{"compound": "SnBeSe₂", "space_group": "P6₃mc, No. 186", "method": "HSE", "calculated direct band gap [eV]": 1.974}
{"compound": "ordered Mg₀.₂₅Cd₀.₇₅S₀.₅Se₀.₅", "space_group": "R3m, No. 160", "method": "r²SCAN", "heat of formation [eV/atom]": -0.90}